First-principles data

| Compound | Space group | Theory | Debye characteristic temperature from elastic data [K] |
|---|---|---|---|
| AcLaTl2Te3Se | Pm, #6 | HSE06 hybrid DFT | 149.7 |
| BaAs2P | C2/m, #12 | GGA-PBEsol | 239.1 |